BaCa2Ag2Ga2 (R-3m)
functional: r²SCAN
density: 4.762 g cm⁻³
mean NN distance: 2.929 Å
length of lattice vector a: 4.641 Å
lattice parameter c: 32.11 Å
average of the 3 shortest interatomic distances from the Ag site: 2.682 Å

Au8Zn2Al (C2/m), -1% biaxial strain in the (100) plane
functional: HISS
density of states N(E) averaged over approximately E_F ± 0.4 eV: 0.219 states/eV per atom

MnZrO3 (R3c), +1.5% biaxial strain in the (0001) plane
functional: r²SCAN
volume: 12.3 Å³/atom

MoWO6 (P4mm), -1% (001) biaxial strain
functional: PET-MAD-S 1.6 (machine-learned potential)
energy difference ΔE with respect to the unstrained lattice: 3.081 meV atom⁻¹
avg. in-plane stress (+ = tension): -3.529 GPa

Mg3ZnO4 (Pmmm)
functional: GGA-PBEsol
lowest zone-centre optic mode frequency (negative when imaginary): 150.6 cm⁻¹
direction-averaged optical dielectric constant: 3.628
orientationally averaged refractive index in the long-wavelength limit: 1.905

ZnNi2Br6 (P-31m)
functional: DD-r²SCANH
net magnetization: 0.44 μ_B/atom

Nb2RuPt3Si4 (P-4m2), at 15 GPa
functional: r²SCAN
density of states N(E) averaged over approximately E_F ± 0.2 eV: 0.446 states/eV per atom

ReRuFeAl (F-43m)
functional: MACE-MPA-0 (machine-learned potential)
shear modulus (VRH average): 33.64 GPa
VRH Young's modulus: 96.31 GPa
elastic stiffness c11: 235.8 GPa
elastic stiffness c12: 234.1 GPa
elastic stiffness c44: 108.1 GPa
VRH Poisson's ratio: 0.432